Computed values

r²SCAN+U gives monoclinic F11 Mn6 O1 [No. 5] a mean vibrational frequency of 246 cm^-1, a Θ_D from the first moment of the phonon DOS of 471 K, a width of the largest phonon bandgap of 30 cm^-1, a zero-point vibrational energy of 45.7 meV/atom and a c_v at 298 K of 0.708 J/(g K). r2SCAN meta-GGA predicts that monoclinic Cl1 Lu1 O3 Ti1 [No. 12] has a first moment of the normalized lutetium partial phonon density of states of 122 cm^-1, a first moment of the normalized titanium partial phonon density of states of 318 cm^-1, a first moment of the normalized oxygen partial phonon density of states of 447 cm^-1 and a first moment of the normalized chlorine partial phonon density of states of 177 cm^-1. r2SCAN meta-GGA predicts that monoclinic ordered TiGe0.75Si0.25 [No. 11] has a first moment of the normalized titanium partial phonon density of states of 234 cm^-1, a first moment of the normalized germanium partial phonon density of states of 195 cm^-1 and a first moment of the normalized silicon partial phonon density of states of 325 cm^-1. r²SCAN+U predicts that tetragonal In1 Ni1 O6 Te1 [No. 102] has a first moment of the normalized nickel partial phonon density of states of 267 cm^-1, a first moment of the normalized indium partial phonon density of states of 177 cm^-1, a first moment of the normalized tellurium partial phonon density of states of 239 cm^-1 and a first moment of the normalized oxygen partial phonon density of states of 449 cm^-1.